According to rSCAN, trigonal AgRbCl₂ (space group P3̄m1) (in the unit cell of RbAgBr₂) has a computed band gap of 2.89 eV.
At the DFT-LDA level, trigonal ScAlO₃ (space group P3m1) shows a computed band gap of 3.77 eV.